first transition state in the aqueous cleavage of the Si-C bond of Si(OH)3-CH2SiH3 (a cluster model of SiC or SiCO) by F⁻, 4 further explicit waters, etchant at 1 mol/L, associative path; at this point: Si-F forms; ωB97M-V/SMD//B3LYP-D4; Wiberg bond index (WBI) for the Si-C bond to the departing group 0.76; q_IAO(central Si) 1.81 e; partial charge on the leaving carbon from intrinsic atomic orbital analysis -1.11 e; Wiberg bond index (WBI) for the incipient Si–F bond 0.22
the third transition state in the aqueous cleavage of the Si-C bond of SiF3-CH3 (a cluster model of a low-k organosilicate) by NH2O⁻, 3 further explicit waters, etchant at 1 mol/L, associative path; at this point: Si-C breaks and H transfer; ωB97M-V/SMD//B3LYP-D4; Wiberg bond index (WBI) for the Si-C bond to the departing group 0.35; q_IAO(central Si) 1.89 e; partial charge on the leaving carbon from intrinsic atomic orbital analysis -0.92 e